DFT results

[MACE-MPA-0 (machine-learned potential)] HfSc₃N₄ (Cmmm) (remark: without LO-TO splitting): top zone-centre optical mode = 610 1/cm
[HISS] Ga₃ZnCo₄ (P4/mmm) (remark: without LO-TO splitting): top zone-centre optical mode = 292 1/cm
[PET-OMat-S (machine-learned potential)] Sn₄AgAuCuCo (Cm) (remark: without LO-TO splitting): top zone-centre optical mode = 209 1/cm
[DFT-PBEsol] Ga₃Ti₅ (Cmmm) (remark: without LO-TO splitting): top zone-centre optical mode = 287 1/cm
[DFT-PBEsol] CoTiN2 (P3m1) (remark: without LO-TO splitting): top zone-centre optical mode = 638 1/cm
[PET-OMAD-S (machine-learned potential)] NbTi₅C₃ (P31m) (remark: without LO-TO splitting): top zone-centre optical mode = 667 1/cm
[PET-OMat-S (machine-learned potential)] Cu₃V (Pmmn) (remark: without LO-TO splitting): top zone-centre optical mode = 269 1/cm
[DFT-PBEsol] AlZn₂Y (P6₃/mmc) (remark: without LO-TO splitting): top zone-centre optical mode = 282 1/cm
[DFT-PBEsol] Pt₇Rh₂ (P-31m) (remark: without LO-TO splitting): top zone-centre optical mode = 200 1/cm
[DFT-PBEsol] Hg₃S₂Te (P6₃mc) (remark: without LO-TO splitting): top zone-centre optical mode = 267 1/cm
[DFT-PBEsol] La₆C₂SnSb (Fm-3m) (remark: without LO-TO splitting): top zone-centre optical mode = 364 1/cm
[PET-OMat-S (machine-learned potential)] InAuMn (I4mm) (remark: without LO-TO splitting): top zone-centre optical mode = 180 1/cm
[SevenNet-0+D3(BJ) (machine-learned potential)] SiGeO₄ (Cmmm) (remark: without LO-TO splitting): top zone-centre optical mode = 893 1/cm
[DFT-HSE06] La2Zn5Sn3 (P-4m2) (remark: without LO-TO splitting): top zone-centre optical mode = 204 1/cm
[MACE-MPA-0 (machine-learned potential)] IrNb₅ (Cmmm) (remark: without LO-TO splitting): top zone-centre optical mode = 235 1/cm
[AM05] Ca₂CN₂H₂ (P-3m1) (remark: without LO-TO splitting): top zone-centre optical mode = 2128 1/cm